First-principles data

Crystal	Symmetry	Case	Functional	Average distance from Zr to its 2 nearest neighbors [Å]
SnZrSi4C2Ge4	Pmm2, No. 25	(1,1) superlattice	GGA-PBEsol	2.165